RbCmS2 (P63/mmc) by r2SCAN+rVV10 -> abs(ms) on Cm (SOC) 6.53 Bohr magnetons
TlPuSn2Cl8 (P-1) by r2SCAN+rVV10 shifted to the HSE06 gap -> direct optical absorption onset E_onset at 1 μm⁻¹ 3.69 eV, calculated absorption edge offset above Eg 0.40 eV, direct optical absorption onset E_onset at 10 μm⁻¹ 5.81 eV, coefficient of direct absorption for 589 nm light 0.00 per μm, ideal PCE at 0.5 μm absorber thickness (direct transitions only) 0.5 %